DFT results

We ran r2SCAN+rVV10 on W2MoTe2Se2S2 (space group P3m1) and found that its mean Bader charge (W) is 1.08 e, its mean Bader charge (Mo) is 1.07 e, its mean Bader charge (Te) is -0.31 e, its mean Bader charge (Se) is -0.54 e and its mean Bader charge (S) is -0.76 e.
When La3Sr2Si7 (space group P-62m, hexagonal) is calculated with DFT-r2SCAN, the mean Bader charge (Sr) is 1.34 e, the mean Bader charge (La) is 1.32 e and the mean Bader charge (Si) is -0.95 e.
When MgCaB14 (space group Imma, orthorhombic) is calculated with DFT-r2SCAN, the mean Bader charge (Ca) is 1.45 e, the mean Bader charge (Mg) is 1.68 e and the mean Bader charge (B) is -0.22 e.
When Mo2O11P2 (space group Pnma, orthorhombic) is calculated with DFT-r2SCAN, the mean Bader charge (Mo) is 2.92 e, the mean Bader charge (P) is 3.91 e and the mean Bader charge (O) is -1.24 e.
We ran r2SCAN+rVV10 on LuNaCs2I6 (space group Fm-3m, cubic) and found that its mean Bader charge (Cs) is 0.86 e, its mean Bader charge (Na) is 0.86 e, its mean Bader charge (Lu) is 1.93 e and its mean Bader charge (I) is -0.75 e.
When TaNbCo4 (space group F-43m) is calculated with DFT-r2SCAN, the mean Bader charge (Ta) is 0.91 e, the mean Bader charge (Nb) is 0.89 e and the mean Bader charge (Co) is -0.45 e.
We ran r2SCAN+rVV10 on C6H8CoO4 (space group P2/c, monoclinic) and found that its mean Bader charge (Co) is 1.39 e, its mean Bader charge (H) is 0.03 e and its mean Bader charge (C) is 0.56 e.
When V4CrMnO12 (space group P1, triclinic) is calculated with r2SCAN+U, the mean Bader charge (Mn) is 1.65 e, the mean Bader charge (Cr) is 1.95 e, the mean Bader charge (V) is 2.28 e and the mean Bader charge (O) is -1.06 e.
When InZn4Ag3Ca2 (space group P-4m2, tetragonal) is calculated with DFT-r2SCAN, the mean Bader charge (Ca) is 1.43 e, the mean Bader charge (Ag) is -0.75 e, the mean Bader charge (Zn) is -0.13 e and the mean Bader charge (In) is -0.07 e.
We ran DFT-r2SCAN on Al2PdNi3Hf2 (space group P-4m2, tetragonal) and found that its mean Bader charge (Hf) is 1.60 e, its mean Bader charge (Ni) is -1.29 e, its mean Bader charge (Pd) is -1.78 e and its mean Bader charge (Al) is 1.23 e.
We ran DFT-r2SCAN on Bi3GaPd12 (space group P4/mmm, tetragonal) and found that its mean Bader charge (Pd) is -0.22 e, its mean Bader charge (Ga) is 0.66 e and its mean Bader charge (Bi) is 0.68 e.
When Mg2K3Cl6F (space group I4/mmm, tetragonal) is calculated with r2SCAN+rVV10, the mean Bader charge (K) is 0.87 e, the mean Bader charge (Mg) is 1.76 e, the mean Bader charge (Cl) is -0.87 e and the mean Bader charge (F) is -0.92 e.
We ran DFT-r2SCAN on TaMoCo (space group Ima2) and found that its mean Bader charge (Ta) is 0.92 e, its mean Bader charge (Mo) is 0.11 e and its mean Bader charge (Co) is -1.03 e.
When Ce2SrBaO6 (space group P21/m, monoclinic) is calculated with DFT-r2SCAN, the mean Bader charge (Ba) is 1.56 e, the mean Bader charge (Sr) is 1.62 e, the mean Bader charge (Ce) is 2.32 e and the mean Bader charge (O) is -1.30 e.
When CrSrKF6 (space group P-31c, trigonal) is calculated with r2SCAN+U, the mean Bader charge (K) is 0.91 e, the mean Bader charge (Sr) is 1.74 e, the mean Bader charge (Cr) is 2.05 e and the mean Bader charge (F) is -0.78 e.
When SnMnRb2Se4 (space group Fddd, orthorhombic) is calculated with r2SCAN+rVV10, the mean Bader charge (Rb) is 0.83 e, the mean Bader charge (Mn) is 1.07 e, the mean Bader charge (Sn) is 1.18 e and the mean Bader charge (Se) is -0.98 e.
We ran r2SCAN+rVV10 on BiBaTlBr6 (space group P-31c, trigonal) and found that its mean Bader charge (Tl) is 0.72 e, its mean Bader charge (Ba) is 1.58 e, its mean Bader charge (Bi) is 1.53 e and its mean Bader charge (Br) is -0.64 e.
We ran DFT-r2SCAN on Ag5Br2F5 (space group P-1, triclinic) and found that its mean Bader charge (Ag) is 0.84 e, its mean Bader charge (Br) is -0.33 e and its mean Bader charge (F) is -0.71 e.
We ran DFT-r2SCAN on Ir2RhTa3 (space group P4/mmm, tetragonal) and found that its mean Bader charge (Ta) is 1.23 e, its mean Bader charge (Rh) is -1.09 e and its mean Bader charge (Ir) is -1.30 e.
We ran DFT-r2SCAN on RhRuTiHf (space group F-43m, cubic) and found that its mean Bader charge (Hf) is 1.58 e, its mean Bader charge (Ti) is 1.44 e, its mean Bader charge (Ru) is -1.51 e and its mean Bader charge (Rh) is -1.51 e.
When Ag4AuZn (space group Amm2) is calculated with DFT-r2SCAN, the mean Bader charge (Ag) is 0.01 e, the mean Bader charge (Au) is -0.30 e and the mean Bader charge (Zn) is 0.28 e.
We ran DFT-r2SCAN on RuSc2Y (space group P4/mmm, tetragonal) and found that its mean Bader charge (Y) is -0.04 e, its mean Bader charge (Sc) is 1.17 e and its mean Bader charge (Ru) is -2.31 e.
When C18H16Br2N4 (space group P21/c, monoclinic) is calculated with r2SCAN+rVV10, the mean Bader charge (C) is 0.13 e, the mean Bader charge (H) is 0.07 e, the mean Bader charge (N) is -0.81 e and the mean Bader charge (Br) is -0.09 e.
We ran DFT-r2SCAN on Mg2RhGa3 (space group C2/c) and found that its mean Bader charge (Mg) is 1.55 e, its mean Bader charge (Rh) is -2.01 e and its mean Bader charge (Ga) is -0.37 e.
We ran r2SCAN+rVV10 on Sc3Se4 (space group R-3m, rhombohedral) and found that its mean Bader charge (Sc) is 1.71 e and its mean Bader charge (Se) is -1.28 e.
We ran r2SCAN+U on PbZnCoF6 (space group P-31c) and found that its mean Bader charge (Pb) is 1.66 e, its mean Bader charge (Zn) is 1.51 e, its mean Bader charge (Co) is 1.54 e and its mean Bader charge (F) is -0.79 e.
When ZrMg2 (space group I4/mmm, tetragonal) is calculated with DFT-r2SCAN, the mean Bader charge (Mg) is 0.88 e and the mean Bader charge (Zr) is -1.76 e.
When CaNb4O8 (space group Cm) is calculated with DFT-r2SCAN, the mean Bader charge (Ca) is 1.61 e, the mean Bader charge (Nb) is 2.13 e and the mean Bader charge (O) is -1.26 e.
We ran DFT-r2SCAN on Ti5NbC6 (space group C2/m) and found that its mean Bader charge (Ti) is 1.79 e, its mean Bader charge (Nb) is 1.93 e and its mean Bader charge (C) is -1.81 e.
When Rh4HfCa2As3 (space group P-4m2, tetragonal) is calculated with DFT-r2SCAN, the mean Bader charge (Ca) is 1.40 e, the mean Bader charge (Hf) is 1.57 e, the mean Bader charge (Rh) is -0.71 e and the mean Bader charge (As) is -0.51 e.
When Tl2OsBr2Cl4 (space group C2/m) is calculated with r2SCAN+rVV10, the mean Bader charge (Tl) is 0.76 e, the mean Bader charge (Os) is 1.39 e, the mean Bader charge (Br) is -0.43 e and the mean Bader charge (Cl) is -0.52 e.
When La4Bi2PTe (space group P2/m) is calculated with r2SCAN+rVV10, the mean Bader charge (La) is 1.58 e, the mean Bader charge (Bi) is -1.56 e, the mean Bader charge (P) is -1.82 e and the mean Bader charge (Te) is -1.37 e.